When HCl adsorbed at 1.1 nm⁻² on hydroxylated bixbyite In2O3(111) bearing 3.4 bridge-bonded OH per nm² (1.78 nm^2 surface supercell) is calculated with r²SCAN+rVV10 (remark: a rebuilt layer, which a real surface needn't reach), the mean Bader charge of added H bonded to 1 O is 0.61 e and the average H–O bond length of added H bonded to 1 O is 0.986 Å.
When OH-bearing a-SiO2 + 2.8 HCl(ads)/nm² in a rearranged geometry (1.45 nm^2 surface supercell) is calculated with r²SCAN+rVV10 (remark: a rebuilt layer, which a real surface needn't reach; one patch of a glass that a learned potential made), the mean Bader charge of added H bonded to 1 O is 0.66 e and the average H–O bond length of added H bonded to 1 O is 1.003 Å.
When reconstructed bare β-Si3N4(0001) after substitution of Cl for N (2.7 N sites per nm², 3 Cl per site) (1.50 nm^2 surface supercell) is calculated with r²SCAN+rVV10 (remark: a rebuilt layer, which a real surface needn't reach), the mean Bader charge of added Cl bonded to 1 Si is -0.77 e and the average Cl–Si bond length of added Cl bonded to 1 Si is 2.025 Å.
When HCl/Si(100) at a coverage of 5.1 HCl per nm², starting from the clean p(2×2) buckled-dimer surface (1.18 nm^2 surface supercell) is calculated with r²SCAN+rVV10 (remark: a rebuilt layer, which a real surface needn't reach), the mean Bader charge of added H bonded to 1 Si is -0.66 e and the average H–Si bond length of added H bonded to 1 Si is 1.484 Å.
We ran r²SCAN+rVV10 on HCl/a-HfO2 at 1.7 HCl adsorbed per nm², with 6.7 OH per nm² before adsorption (1.20 nm^2 surface supercell) (remark: one patch of a glass that a learned potential made) and found that its mean Bader charge of added H bonded to 1 O is 0.62 e and its average H–O bond length of added H bonded to 1 O is 0.971 Å.
When initially bare anatase TiO2(101), after replacing 5.2 O per nm² by 2 Br each (1.16 nm² cell) is calculated with r²SCAN+rVV10 (remark: a rebuilt layer, which a real surface needn't reach), the mean Bader charge of added Br bonded to 1 Ti is -0.43 e and the average Br–Ti bond length of added Br bonded to 1 Ti is 2.339 Å.
We ran r²SCAN+rVV10 on iridium (111) surface, bare before adsorption, with 7.9 × 10¹⁴ S atoms/cm² adsorbed (0.76 nm^2 surface supercell) and found that its mean Bader charge on adsorbed S coordinated to 3 Ir at the fcc site is -0.24 e and its average d(S–Ir) (added S at fcc site, bound to 3 Ir) is 2.291 Å.
When aluminum (111) surface, bare before adsorption, with 14.5 × 10¹⁴ Cl atoms/cm² adsorbed (0.83 nm^2 surface supercell) is calculated with r²SCAN+rVV10 (remark: a rebuilt layer, which a real surface needn't reach), the mean Bader charge of added Cl bonded to 1 Al is -0.81 e and the average Cl–Al bond length of added Cl bonded to 1 Al is 2.081 Å.
When the 2×1-reconstructed Si0.5Ge0.5(100) surface, one H per dimer atom, after 3.3 H per square nanometre are replaced by Br (1.23 nm^2 surface supercell) is calculated with r²SCAN+rVV10 (remark: one random arrangement of the alloy), the mean Bader charge of added Br bonded to 1 Si is -0.69 e and the average Br–Si bond length of added Br bonded to 1 Si is 2.243 Å.
We ran r²SCAN+rVV10 on HCl/hydroxylated β-Ga2O3(010) (HCl coverage 0.7 nm⁻², initial terminal OH 5.8 nm⁻², initial bridging OH 5.8 nm⁻²) (1.37 nm^2 surface supercell) and found that its mean Bader charge of added H bonded to 1 O is 0.63 e and its average H–O bond length of added H bonded to 1 O is 0.973 Å.
When initially bare bixbyite Y2O3(111), after replacing 0.5 O per nm² by 2 Cl each (1.94 nm² cell) is calculated with r²SCAN+rVV10, the mean Bader charge of added Cl bonded to 3 Y is -0.80 e and the average Cl–Y bond length of added Cl bonded to 3 Y is 2.853 Å.
We ran r²SCAN+rVV10 on HCl-covered InP(110) (0.7 HCl/nm², initially bare) (1.47 nm^2 surface supercell) and found that its mean Bader charge of added Cl bonded to 1 In is -0.64 e and its average Cl–In bond length of added Cl bonded to 1 In is 2.378 Å.
We ran r²SCAN+rVV10 on palladium (110) surface, bare before adsorption, with 1.2 × 10¹⁴ Cl atoms/cm² adsorbed (0.86 nm^2 surface supercell) (remark: its electronic state is in doubt; r2SCAN+rVV10's magnetism here may be an artefact) and found that its mean Bader charge of added Cl bonded to 2 Pd is -0.46 e and its average Cl–Pd bond length of added Cl bonded to 2 Pd is 2.414 Å.
We ran r²SCAN+rVV10 on a MoS2 monolayer with Cl on 11.5 S sites per nm² (1.40 nm^2 surface supercell) and found that its mean Bader charge of added Cl bonded to 3 Mo is -0.59 e and its average Cl–Mo bond length of added Cl bonded to 3 Mo is 2.510 Å.
When HCl-covered GaN(10-10) (4.1 HCl/nm², initially bare) (0.99 nm^2 surface supercell) is calculated with r²SCAN+rVV10, the mean Bader charge of added H bonded to 1 N is 0.41 e and the average H–N bond length of added H bonded to 1 N is 1.024 Å.
We ran r²SCAN+rVV10 on initially bare Ni(100), after adsorbing 4.2 N per nm² (0.96 nm² cell) (remark: its electronic state is in doubt) and found that its mean Bader charge of added N bonded to 4 Ni is -1.05 e and its average N–Ni bond length of added N bonded to 4 Ni is 1.824 Å.
We ran r²SCAN+rVV10 on rearranged fluorinated wurtzite ZnO(10-10) with surface F, after 3.0 O/nm² are each replaced by 2 F (1.34 nm^2 surface supercell) (remark: a rebuilt layer, which a real surface needn't reach) and found that its average Bader charge of added F bonded to 3 Zn, at least one of which lies more than 0.6 Å above it is -0.79 e and its average F-Zn bond length for added F bonded to 3 Zn (at least one of them more than 0.6 Å above the F) is 2.080 Å.
When originally adsorbate-free amorphous InGaZnO4 following an uptake of 7.7 HCl per nm² (1.16 nm^2 surface supercell) is calculated with r²SCAN+rVV10 (remark: a rebuilt layer, which a real surface needn't reach; one patch of a glass that a learned potential made), the mean Bader charge (added Cl bonded to 1 Ga and 1 Zn) is -0.62 e, the mean Cl-Zn bond length (added Cl bonded to 1 Ga and 1 Zn) is 2.391 Å and the mean Cl-Ga bond length (added Cl bonded to 1 Ga and 1 Zn) is 2.317 Å.
When initially bare rutile SnO2(110), after adsorbing 3.1 HCl per nm² (1.29 nm² cell) is calculated with r²SCAN+rVV10 (remark: sensitive to the slab's thickness), the mean Bader charge of added Cl bonded to 1 Sn is -0.61 e and the average Cl–Sn bond length of added Cl bonded to 1 Sn is 2.397 Å.
We ran r²SCAN+rVV10 on molybdenum (110) surface, bare before adsorption, with 14.3 × 10¹⁴ Cl atoms/cm² adsorbed (0.84 nm^2 surface supercell) (remark: a rebuilt layer, which a real surface needn't reach) and found that its mean Bader charge of added Cl bonded to 3 Mo is -0.57 e and its average Cl–Mo bond length of added Cl bonded to 3 Mo is 2.514 Å.
We ran r²SCAN+rVV10 on copper (111) surface, bare before adsorption, with 4.6 × 10¹⁴ H atoms/cm² adsorbed (0.66 nm^2 surface supercell) and found that its mean Bader charge (added H bonded to 3 Cu, in an hcp hollow) is -0.29 e and its mean H-Cu bond length (added H bonded to 3 Cu, in an hcp hollow) is 1.724 Å.
We ran r²SCAN+rVV10 on the AlN(10-10) surface carrying 4.3 adsorbed chlorine atoms per nm², with no adsorbates beforehand (0.93 nm^2 surface supercell) (remark: a rebuilt layer, which a real surface needn't reach) and found that its mean Bader charge of added Cl bonded to 1 Al is -0.84 e and its average Cl–Al bond length of added Cl bonded to 1 Al is 2.118 Å.
We ran r²SCAN+rVV10 on tungsten (110) surface, bare before adsorption, with 28.3 × 10¹⁴ O atoms/cm² adsorbed (0.85 nm^2 surface supercell) (remark: a rebuilt layer, which a real surface needn't reach) and found that its mean Bader charge of added O bonded to 2 W is -1.07 e and its average O–W bond length of added O bonded to 2 W is 1.905 Å.
When initially clean m-ZrO2(-111) with an adsorbed HBr density of 6.8 × 10¹⁴ cm⁻² (1.33 nm^2 surface supercell) is calculated with r²SCAN+rVV10 (remark: a rebuilt layer, which a real surface needn't reach), the mean Bader charge of added H bonded to 1 O is 0.61 e and the average H–O bond length of added H bonded to 1 O is 0.994 Å.
When a reorganized amorphous Al2O3 surface with F after removal of 5.4 O/nm² and addition of 2 F in place of each (1.11 nm^2 surface supercell) is calculated with r²SCAN+rVV10 (remark: a rebuilt layer, which a real surface needn't reach; one patch of a glass that a learned potential made), the mean Bader charge of added F bonded to 2 Al is -0.90 e and the average F–Al bond length of added F bonded to 2 Al is 1.841 Å.
When O-covered Ge(100) at 12.5 O atoms/nm², starting from the clean p(2×2) buckled-dimer surface (1.28 nm^2 surface supercell) is calculated with r²SCAN+rVV10 (remark: a rebuilt layer, which a real surface needn't reach), the average Bader charge of added O bonded to 2 Ge, at least one of which lies more than 0.6 Å above it is -1.28 e and the average O-Ge bond length for added O bonded to 2 Ge (at least one of them more than 0.6 Å above the O) is 1.783 Å.
We ran r²SCAN+rVV10 on the TiN(100) surface carrying 5.6 adsorbed hydrogen atoms per nm², with no adsorbates beforehand (0.71 nm^2 surface supercell) (remark: a rebuilt layer, which a real surface needn't reach) and found that its mean Bader charge of added H bonded to 1 N is 0.36 e and its average H–N bond length of added H bonded to 1 N is 1.019 Å.
When HF-covered MgO(100) (0.7 HF/nm², initially bare) (1.41 nm^2 surface supercell) is calculated with r²SCAN+rVV10, the mean Bader charge of added F bonded to 1 Mg is -0.86 e and the average F–Mg bond length of added F bonded to 1 Mg is 1.939 Å.